Computed values

| Crystal | Space group | System | Functional | Volume per atom [Å^3/atom] |
|---|---|---|---|---|
| orthorhombic ordered PbZr0.5Ti0.5O3 | Pmm2 | (001) plane strained biaxially by +0.5% | MACE-MPA-0 (machine-learned potential) | 15 |